PBEsol on HSE06+D3(BJ) geometries run on monolayer WSe₂ capped with amorphous HfO₂, Se vacancy (charge -2; 1.6 Å into the monolayer WSe2 from the interface; nearest its centre are W at 2.4 Å, W at 2.6 Å and W at 2.6 Å) in a stack (remark: atoms' shifts narrowly missed their lab check; one small model of the interface) finished: defect-induced initial-state W 4f CLS of a single atom at 2.4 Å from the centre of the defect = -0.92 eV, defect-induced initial-state W 4f binding-energy shift for one atom 2.6 Å from the defect center (lower-valued of 2 site types at that distance) = -1.18 eV, initial-state contribution to the defect-induced W 4f binding-energy shift ΔE_B of an individual atom 2.6 Å from the defect center (algebraically higher of 2 distinct shifts at that distance) = -0.93 eV, defect-induced initial-state Se 3d CLS of a single atom at 3.0 Å from the centre of the defect = -0.68 eV, defect-induced initial-state Se 3d CLS of a single atom at 3.1 Å from the centre of the defect = -0.62 eV, initial-state ΔBE(Se 3d) due to the defect (avg. of 2 atoms, 3.2 Å from defect center) = -0.58 eV
PBEsol on r2SCAN geometries run on orthorhombic Hf₀.₅Zr₀.₅O₂ MIM structure (W(001) electrodes, O excess of 6.0 atoms/nm²), interstitial O (3.0 Å into the electrode from the electrode's outer plane that the polarization points towards; nearest its centre are O at 0.0 Å, W at 2.0 Å and W at 2.0 Å) in a stack (remark: atoms' shifts narrowly missed their lab check; one small model of the interface; the stack has a lower, rebuilt form) finished: initial-state ΔBE(W 4f) due to the defect (avg. of 2 atoms, 2.0 Å from defect center) = 0.23 eV, defect-induced initial-state W 4f CLS of a single atom at 2.1 Å from the centre of the defect = 0.38 eV, defect-induced initial-state W 4f CLS of a single atom at 2.2 Å from the centre of the defect = 0.39 eV, initial-state ΔBE(W 4f) due to the defect (avg. of 2 atoms, 2.5 Å from defect center) = 0.22 eV, defect-induced W 4f core-level binding energy shift (initial-state approximation, mean of 3 atoms at 3.5 Å from the defect centre, lower-valued of 2 groups there) = 0.02 eV, initial-state contribution to the defect-induced W 4f binding-energy shift ΔE_B of an individual atom 3.5 Å from the defect center (algebraically higher of 2 distinct shifts at that distance) = 0.07 eV